DFT results

Crystal & Space group & System & Functional & Remark & Result \\
\hline
Mn$_{6}$ZnGe & P-6m2 & - & HSE06 hybrid DFT & - & calculated bandgap 0.00 eV \\
Rb$_{4}$HfS$_{4}$ & I-42m & at 1 GPa & PET-OMat-S (machine-learned potential) & - & volume per atom 40.8 Å^3/atom \\
Al3GaSe6 & Cm & -1.5% biaxial strain in the (001) plane & MGGAC & - & hole effective mass (harmonic mean over directions) 0.598 m_0 \\
Ti3Pt4 & I4/mmm & - & PET-OMat-S (machine-learned potential) & without LO-TO splitting & highest optical phonon frequency at Γ 261 cm-1 \\
Ga$_{7}$As$_{3}$Sb$_{4}$ & R3 & - & PET-MAD-S 1.6 (machine-learned potential) & - & volume per atom 26.1 Å^3/atom \\
AgAu$_{7}$CuSn$_{2}$ & Cm & uniaxial [100] strain of -0.75% & HSE06 hybrid DFT & - & density of states within about 0.4 eV of the Fermi energy 0.268 states/eV per atom; strain energy 0.066 meV/atom; stress along the uniaxial loading direction (positive for tension) -0.181 GPa \\
Cs4Mg2Cd2Sb3As & Fmm2 & - & MS-B86bl & - & hole effective mass (harmonic mean over directions) 0.414 m_0 \\
LiHg$_{2}$GaSe$_{4}$ & I-4 & - & DFT (PBEsol) & - & density 6.370 g cm⁻³; mean nearest-neighbour distance 2.497 angstrom; length of lattice vector a 5.893 angstrom; cell length c 11.91 angstrom; average distance from the Ga site to its 4 nearest neighbors 2.430 angstrom \\
FeRhNi2 & P4/mmm & - & PET-OMat-S (machine-learned potential) & - & elastic constant C$_{44}$ 127.6 GPa; ν (Hill average) 0.280; longitudinal sound velocity v$_{l}$ (polycrystalline) 5.544 km s⁻¹; v$_{t}$ (polycrystal) 3.063 km s⁻¹; Θ$_{D}$ (elastic) 442.9 K \\
Co3Ga & Pm-3m & - & PBEsol+SOC & - & net magnetization 0.98 μB per atom \\
Zr5TeS3 & Cm & - & DFT (PBEsol) & - & volume per atom 20.8 Å^3/atom \\
Sc$_{2}$In$_{2}$SeS$_{5}$ & Cm & - & rev-vdW-DF2 & - & ΔE$_{f}$ -1.29 eV/atom \\